Computed values

hexagonal LaPd<sub>2</sub>Ga<sub>3</sub> (No. 191) / GGA-PBE / near-Fermi-level density of states (DOS, window half-width ≈ 0.2 eV) 0.410 states/eV per atom
trigonal TaSnSe<sub>4</sub> (No. 164) / DFT-LDA (remark: doubtful: it includes the strain energy of another functional's geometry) / formation energy per atom -0.51 eV/atom
Ni3Si (Pm-3m), on the lattice of Ni3Ge / r2SCAN meta-GGA / magnetic moment 0.03 μ_B/atom
K2WAuF6 (Fm-3m) / GGA-PBE / V/N 24.2 A^3/atom
As4S3Se3 (Cm) / PBE0@PBE / calculated E<sub>g</sub>^dir 1.884 eV
trigonal YAgZnP<sub>2</sub> (No. 156) / DFT-LDA / formation energy per atom -0.74 eV/atom
monoclinic AgInSSe (No. 9) / PET-OMat-S (machine-learned potential) / V/N 27.0 A^3/atom
TaTiNb2Cu4 (P4mm), at 4 GPa / r2SCAN meta-GGA / near-Fermi-level density of states (DOS, window half-width ≈ 0.2 eV) 0.699 states/eV per atom